First-principles data

According to scalar-relativistic r2SCAN, an isolated pair of neutral Ar and Pb atoms (lowest electronic state found, relative to the separate atoms) (remark: not checked against measurements; lacks spin-orbit coupling, which matters here) has an interatomic potential at 1 Å of 182.4 eV, an interatomic potential at 1.1 Å of 123.4 eV, an interatomic potential at 1.2 Å of 84.71 eV, an interatomic potential at 1.3 Å of 58.57 eV, an interatomic potential at 1.4 Å of 40.61 eV and an interatomic potential at 1.5 Å of 28.19 eV.
According to HSE06 on r2SCAN geometries, an O atom (bonded to 2 In, 1 Ga and 1 Zn at 1.88 to 2.41 Å) in InGaZnO4 (amorphous) (pristine structure from quench run 6) (remark: such values missed their lab check; a learned potential made the glass) has a ¹⁷O quadrupolar coupling constant C_Q of 3.52 MHz.
According to PBE0-D3(BJ), the gas-phase reaction TiEt4 + H2S → TiEt3(SH) + C2H6 (remark: not checked against measurements) has a ΔrH(298 K) of -144.1 kJ/mol and an entropy change of the reaction at 298 K and 1 bar of -6 J/(mol K).
According to ωB97M-V//ωB97X-D3(BJ), the gas-phase ion-pair process e⁻ + WO(NH2) → WO⁺ + NH2⁻ + e⁻ (remark: not checked against measurements) has a thermochemical threshold at 0 K of 11.24 eV.